At the DD-RSH-CAM + a hydrogenic model with r2SCAN's band mass level, the Mg(i) defect in zinc-blende InSb (remark: an unsure finite-size correction; a lower state may be missing; spin-orbit coupling matters here, and is left out; this method missed its lab check) shows a (+2/+1) thermodynamic transition level above the valence band edge of 0.44 eV, a (+2/+1) thermodynamic transition level below the conduction band edge of 0.00 eV, a (+1/0) thermodynamic transition level above the valence band edge of 0.44 eV and a (+1/0) thermodynamic transition level below the conduction band edge of 0.00 eV.
At the r2SCAN+rVV10 level, one Cs atom on free-standing graphene with a divacancy whose 4 rim atoms are replaced by N (remark: this method missed its lab check) shows a binding energy at the most stable site, relative to the free atom (positive = bound) of 3.41 eV, an energy of the transition state for crossing the sheet, with the free atom as zero of 4.91 eV, a relative energy of the deepest site (zero: Cs atom in its bulk) of -2.63 eV, a relative energy of the pass-through transition state (zero: Cs atom in its bulk) of 5.69 eV, an energy at the most stable site relative to an adatom on the pristine sheet of -1.67 eV and a saddle-point energy for permeation through the sheet, relative to an adatom on the pristine sheet of 6.66 eV.
At the HISS level, a Si_3≡C• defect near the interface of SiO2 on the polar faces of 4H-SiC (0.8 Å into the 4H-SiC from interface 2, the C face, (000-1), of 4H-SiC against SiO2, total charge 0, reaction: C• + H2 → C-H + H) (remark: one path at one site in one model; the same calculation in HSE06 missed its lab check) shows an energy of the initial state with respect to the neutral dangling bond plus free H2 of 0.38 eV, a transition-state energy relative to the isolated neutral dangling bond and gas-phase H2 of 0.62 eV and a reaction energy for infinitely separated reactants and products of 0.05 eV.
According to RPBE+D4, interstitial O at the coincidence interface of Al-terminated θ-CuAl2(001) with two sheets of graphene (one solute atom per 1.08 nm², matched at 3:20 surface cells, rotated by 15°, graphene strained by 3.5% and -0.4%) (remark: not checked against measurements; an idealized interface, with no sites tried inside the graphene) has an E_seg,min (bulk interstitial reference in CuAl2, negative = bound) of -0.64 eV.
According to r2SCAN, Te on O's site in monoclinic ZrO2 (P21/c) (on the O site with 4 Zr neighbours at a mean 2.21 Å, net spin 1 μB at charge +3 and 0 μB at charge +2, in a metastable form at charge +2) (remark: it has rearranged away from the named sites; one charge is never the lowest (negative U); the host also self-traps holes; such barriers missed their lab check, and real ones can be far lower) has a classical barrier for hole capture at charge state +2 (configuration-coordinate diagram) of 0.15 eV and a Marcus barrier for hole capture in charge state +2 of 0.08 eV.
According to ωB97X-D3(BJ), the gas-phase protolysis Ir(EtCp)(cod) + HCOOH → Ir(HCOO)(cod) + EtCpH (EtCpH: 1-ethylcyclopentadiene, cod: 1,5-cyclooctadiene) has an activation entropy at 298 K and 1 bar relative to the separated reactants on the singlet surface of -180.5 J/(mol K) and a ZPE(TS) − ΣZPE(isolated reactants) for the singlet path of -10.5 kJ mol⁻¹.
At the rev-vdW-DF2 level, AlH(CH3)2(ads) → AlH(CH3)(ads) + CH3(ads) on NiAl(110) (Al/Ni termination, Al precoverage 12.8 nm⁻²) (A = 0.94 nm²) (remark: the surface itself rearranges) shows a TS Al···C distance (bond cleavage) of 2.86 Å, a magnitude of the TS imaginary frequency with the slab atoms held fixed of 70 1/cm, a total net Bader charge of the adsorbed species in the TS geometry of -1.15 e and a zero-point energy correction to the forward activation energy of -0.03 eV.
At the PBEsol on r2SCAN geometries level, W substituting for Ir at the (110) antiphase boundary in IrAl (Pm-3m) (displacement vector 1/2[1-11], after lateral displacement from the ideal structure) (remark: not checked against measurements; the reference site may not be converged; the guest's magnetic state differs between sites; this method finds another magnetic state) shows an E_seg at the site nearest the fault plane, negative for binding of 0.070 eV.
At the PBEsol on r2SCAN geometries level, an extra Mo atom in organosilicate glass (SiCOH) with CH2 as a quarter of its bridges (most stable site in each amorphous cell, cell-averaged) (remark: not checked against measurements; the glass is a bond-switching model; this method may prefer other sites) shows a (+1/0) thermodynamic transition level above the valence band edge of 2.33 eV.
According to DD-PBE0 on HSE06 geometries, In on Hf's site next to a vacancy of O in monoclinic HfO2 (P21/c) (charge +2, spin 1/2, on the O site with 3 Hf at a mean 2.08 Å, about C1 symmetry, nucleus: Hf with 7 O at 2.04 to 2.27 Å, 2.27 Å from the atom with the most spin) has a Voronoi spin population of the atom of -0.013 electrons.
At the optB88-vdW//rev-vdW-DF2 level, the reaction Al(N(CH3)2)F2* → AlF2* + N(CH3)2* on Al/Rh-terminated RhAl(110) (remark: this method puts whole depositions too far uphill) shows a ΔEr (each adsorbed species calculated separately) of 0.52 eV.
At the rev-vdW-DF2 level, MoBr bound to the (001) face of β-Mo2N terminated by both molybdenum and nitrogen shows a q_Bader(ads) of -0.17 e, a ΔΦ (after minus before adsorption) at one adsorbate per 1.08 nm² of 0.72 eV and a highest harmonic vibrational frequency of the adsorbate of 294 1/cm.